{"formula": "rhombohedral Hf2AsTe2", "sg": "R-3m, No. 166", "case": "gap: HSE06", "xc": "PBEsol, with independent particles", "thickness for an optical density of 3 at 193 nm [nm]": 49, "film's refractive index n at 193 nm": 1.73, "film's extinction coefficient k at 193 nm": 2.20}
{"formula": "tetragonal Ni2SmGe2", "sg": "I4/mmm, No. 139", "case": "gap: HSE06", "xc": "r2SCAN, with independent particles", "thickness for an optical density of 3 at 193 nm [nm]": 48, "film's refractive index n at 193 nm": 1.84, "film's extinction coefficient k at 193 nm": 2.21}
{"formula": "monoclinic FeTi2Si2", "sg": "C2/m, No. 12", "case": "gap: HSE06", "xc": "r2SCAN, with independent particles", "thickness for an optical density of 3 at 193 nm [nm]": 50, "film's refractive index n at 193 nm": 2.04, "film's extinction coefficient k at 193 nm": 2.10}
{"formula": "Co3Al2B2", "sg": "Cmmm", "case": "gap: HSE06", "xc": "r2SCAN, with independent particles", "thickness for an optical density of 3 at 193 nm [nm]": 48, "film's refractive index n at 193 nm": 2.44, "film's extinction coefficient k at 193 nm": 2.16}